DFT results

Task: estimate the DFT-HSE06 result for PbIn₂CaCl₆ (R3).
Answer: calculated bandgap energy 4.24 eV